| crystal | case | functional | remark | segregation energy from its most stable site in bulk Rh (negative if bound) (mean per solute atom) [eV] |
|---|---|---|---|---|
| C segregants at the asymmetric 52.2° Σ75 (3 -4 0)/(2 -11 10) grain boundary in fcc Rh | lowest arrangement found, 3.69 solute atoms per nm² | DFT-r2SCAN | not checked against measurements | -0.74 |